Task: estimate the DFT (PBEsol) result for YGa2AlN4 (Pmm2).
Answer: directional harmonic mean hole mass ⟨1/mh*⟩⁻¹ 1.922 mₑ, Voigt–Reuss–Hill shear modulus 59.22 GPa, Young's modulus (Voigt–Reuss–Hill average) 157.8 GPa, Poisson's ratio (Hill) 0.332 and longitudinal wave speed cL in a polycrystal 6.749 km/s

Task: estimate the DFT (PBEsol) result for ScSi (Pnma) (on the lattice of TiSi).
Answer: electron-phonon coupling strength λ 0.246 and 300 K electron mean free path 9.136 nm